DFT results

- tetragonal yttrium dicarbide: r2SCAN 400–700 nm absorption cross section per volume of a sphere in water in the small-particle limit 81 μm²/μm³, 700–1350 nm absorption cross section per volume of a sphere in water in the small-particle limit 1.3 μm²/μm³
- CrNbN (P4/nmm): r2SCAN 400–700 nm absorption cross section per volume of a sphere in water in the small-particle limit 9.4 μm²/μm³, 700–1350 nm absorption cross section per volume of a sphere in water in the small-particle limit 5.3 μm²/μm³
- α-protactinium metal: r2SCAN 400–700 nm absorption cross section per volume of a sphere in water in the small-particle limit 9.6 μm²/μm³, 700–1350 nm absorption cross section per volume of a sphere in water in the small-particle limit 1.8 μm²/μm³
- tetragonal P3Pt7Sr2Zn (I-4m2, No. 119): r2SCAN 400–700 nm absorption cross section per volume of a sphere in water in the small-particle limit 19 μm²/μm³, 700–1350 nm absorption cross section per volume of a sphere in water in the small-particle limit 4.1 μm²/μm³
- monoclinic Ca3InP (C2/m, No. 12): r2SCAN+rVV10 400–700 nm absorption cross section per volume of a sphere in water in the small-particle limit 20 μm²/μm³, 700–1350 nm absorption cross section per volume of a sphere in water in the small-particle limit 6.8 μm²/μm³
- Ca2Pt3CuGa4 (P-4m2): r2SCAN 400–700 nm absorption cross section per volume of a sphere in water in the small-particle limit 28 μm²/μm³, 700–1350 nm absorption cross section per volume of a sphere in water in the small-particle limit 3.7 μm²/μm³
- cubic GaSiV6 (Pm-3, No. 200): r2SCAN 400–700 nm absorption cross section per volume of a sphere in water in the small-particle limit 11 μm²/μm³, 700–1350 nm absorption cross section per volume of a sphere in water in the small-particle limit 4.0 μm²/μm³
- orthorhombic Ge4IrLa2Rh (Amm2, No. 38): r2SCAN 400–700 nm absorption cross section per volume of a sphere in water in the small-particle limit 19 μm²/μm³, 700–1350 nm absorption cross section per volume of a sphere in water in the small-particle limit 7.5 μm²/μm³
- orthorhombic Ag10CaIn2 (Fmmm, No. 69): r2SCAN 400–700 nm absorption cross section per volume of a sphere in water in the small-particle limit 23 μm²/μm³, 700–1350 nm absorption cross section per volume of a sphere in water in the small-particle limit 2.3 μm²/μm³
- monoclinic CoGe2Ti2 (C2/m, No. 12): r2SCAN 400–700 nm absorption cross section per volume of a sphere in water in the small-particle limit 14 μm²/μm³, 700–1350 nm absorption cross section per volume of a sphere in water in the small-particle limit 4.7 μm²/μm³
- monoclinic HfN6Ta3 (P21/m, No. 11): r2SCAN 400–700 nm absorption cross section per volume of a sphere in water in the small-particle limit 6.3 μm²/μm³, 700–1350 nm absorption cross section per volume of a sphere in water in the small-particle limit 6.6 μm²/μm³
- monoclinic Ag5Ga2Zn4 (C2/m, No. 12): r2SCAN 400–700 nm absorption cross section per volume of a sphere in water in the small-particle limit 11 μm²/μm³, 700–1350 nm absorption cross section per volume of a sphere in water in the small-particle limit 2.1 μm²/μm³
- Sr2SnGe (P21/m): r2SCAN 400–700 nm absorption cross section per volume of a sphere in water in the small-particle limit 10 μm²/μm³, 700–1350 nm absorption cross section per volume of a sphere in water in the small-particle limit 5.2 μm²/μm³
- orthorhombic LaPt2Si (Cmcm, No. 63): r2SCAN 400–700 nm absorption cross section per volume of a sphere in water in the small-particle limit 18 μm²/μm³, 700–1350 nm absorption cross section per volume of a sphere in water in the small-particle limit 8.8 μm²/μm³
- tetragonal AgCuMg (P4/nmm, No. 129): r2SCAN 400–700 nm absorption cross section per volume of a sphere in water in the small-particle limit 25 μm²/μm³, 700–1350 nm absorption cross section per volume of a sphere in water in the small-particle limit 1.0 μm²/μm³
- orthorhombic IrNbTa2 (Ama2, No. 40): r2SCAN 400–700 nm absorption cross section per volume of a sphere in water in the small-particle limit 9.1 μm²/μm³, 700–1350 nm absorption cross section per volume of a sphere in water in the small-particle limit 3.2 μm²/μm³
- tetragonal Ag4ScY3 (P4/mmm, No. 123): r2SCAN 400–700 nm absorption cross section per volume of a sphere in water in the small-particle limit 32 μm²/μm³, 700–1350 nm absorption cross section per volume of a sphere in water in the small-particle limit 7.9 μm²/μm³
- tetragonal Ge2HoPd2 (I4/mmm, No. 139): r2SCAN 400–700 nm absorption cross section per volume of a sphere in water in the small-particle limit 24 μm²/μm³, 700–1350 nm absorption cross section per volume of a sphere in water in the small-particle limit 6.4 μm²/μm³
- Pd5Al2 (Ibam): r2SCAN 400–700 nm absorption cross section per volume of a sphere in water in the small-particle limit 19 μm²/μm³, 700–1350 nm absorption cross section per volume of a sphere in water in the small-particle limit 5.5 μm²/μm³
- rhombohedral As3InZn4 (R-3m, No. 166): r2SCAN 400–700 nm absorption cross section per volume of a sphere in water in the small-particle limit 6.4 μm²/μm³, 700–1350 nm absorption cross section per volume of a sphere in water in the small-particle limit 1.9 μm²/μm³
- hexagonal B2Bi2Rh6Sn3 (P-62m, No. 189): r2SCAN 400–700 nm absorption cross section per volume of a sphere in water in the small-particle limit 14 μm²/μm³, 700–1350 nm absorption cross section per volume of a sphere in water in the small-particle limit 5.6 μm²/μm³
- orthorhombic Ru3Sc2W (Cmmm, No. 65): r2SCAN 400–700 nm absorption cross section per volume of a sphere in water in the small-particle limit 9.1 μm²/μm³, 700–1350 nm absorption cross section per volume of a sphere in water in the small-particle limit 3.4 μm²/μm³
- BaTe3 (Pmma): r2SCAN+rVV10 400–700 nm absorption cross section per volume of a sphere in water in the small-particle limit 18 μm²/μm³, 700–1350 nm absorption cross section per volume of a sphere in water in the small-particle limit 5.9 μm²/μm³
- tetragonal AlRh2Ta (I4/mmm, No. 139): r2SCAN 400–700 nm absorption cross section per volume of a sphere in water in the small-particle limit 8.6 μm²/μm³, 700–1350 nm absorption cross section per volume of a sphere in water in the small-particle limit 4.1 μm²/μm³